Compound, Symmetry, Method, Volume [Å³/atom]
InMg5Pt6, Immm, optPBE-vdW, 16.4